DFT results

AsSbTe3 (P-3m1) was studied in DFT-r2SCAN, where its m_h* along the heaviest direction equals 0.44 m0, its energy separation between the highest and second-highest valence bands at the VBM k-point equals 0.68 eV, its minimum energy separation to the next conduction band for states near the CBM equals 0.17 eV, its minimum VB1–VB2 splitting over states near the VBM equals 0.28 eV and its conduction-band complexity factor from r2SCAN equals 12.1.